Simulation summary

Task: estimate the r2SCAN result for Li2NiO2 (Immm).
Answer: G$_{H}$ 58.00 GPa, Young's modulus (Voigt–Reuss–Hill average) 147.8 GPa, Voigt-Reuss-Hill Poisson ratio ν$_{VRH}$ 0.275, longitudinal acoustic velocity (polycrystalline average) 7.032 km s⁻¹ and aggregate shear-wave velocity V$_{S}$ 3.920 km s⁻¹

Q: What does Stillinger-Weber (force field) give for ordered Hg$_{0.5}$Zn$_{0.5}$S$_{0.75}$Se$_{0.25}$ (P3m1, trigonal)?
A: The G$_{H}$ is 27.44 GPa, the Young's modulus (Voigt–Reuss–Hill average) is 73.64 GPa, the c$_{11}$ is 114.8 GPa, the c$_{12}$ is 59.00 GPa, the c$_{13}$ is 56.58 GPa and the c$_{33}$ is 124.7 GPa.

As measured, RbMnF3 (Pm-3m) has a shear modulus of 34.1 GPa (perovskite (cubic), 295 K, Hill average from single-crystal constants, ultrasonic pulse), a Poisson's ratio of 0.284 (cubic perovskite, 300 K, Hill average of measured single-crystal elastic constants, ultrasonic pulse), a longitudinal speed of sound of 5.115 km/s (cubic perovskite, 300 K, isotropic Hill average of measured single-crystal elastic constants, ultrasonic pulse) and a transverse speed of sound of 2.81 km/s (perovskite structure, polycrystal).
Q: What does r2SCAN give for perovskite rubidium manganese fluoride (Pm$\bar{3}$m, cubic)?
A: The G$_{H}$ is 34.93 GPa, the Young's modulus (Voigt–Reuss–Hill average) is 90.26 GPa, the largest single-site spin moment (m$_{max}$) is 4.576 μ_B, the Voigt-Reuss-Hill Poisson ratio ν$_{VRH}$ is 0.292, the longitudinal acoustic velocity (polycrystalline average) is 5.232 km s⁻¹ and the aggregate shear-wave velocity V$_{S}$ is 2.835 km s⁻¹.

Q: What does MACE-MPA-0 (machine-learned potential) give for BaBiNaO$_{6}$Ti (F$\bar{4}$3m, cubic)?
A: The G$_{H}$ is 74.20 GPa, the Young's modulus (Voigt–Reuss–Hill average) is 186.2 GPa, the c$_{11}$ is 247.8 GPa, the c$_{12}$ is 66.15 GPa, the c$_{44}$ is 64.81 GPa and the Voigt-Reuss-Hill Poisson ratio ν$_{VRH}$ is 0.255.